[GGA-PBEsol] As1 P2 Sb1 Sn2 Zn2 (P1): excess enthalpy over a mechanical mixture of C2 Zn2Sn2As3Sb and C2 Zn2Sn2P3Sb = -2.640 meV/atom